Computed values

gas-phase dissociative electron attachment e⁻ + GeH3(NMe2) → GeH2(NMe2)⁻ + H | ωB97M-V//ωB97X-D3(BJ) (remark: not checked against measurements) | thermochemical threshold energy at 0 K: 1.78 eV
the gas-phase dissociative electron attachment e⁻ + AlPhCl → AlCl + Ph⁻ | CCSD(T)//ωB97X-D3(BJ) (remark: not checked against measurements) | thermochemical threshold energy at 0 K: 0.78 eV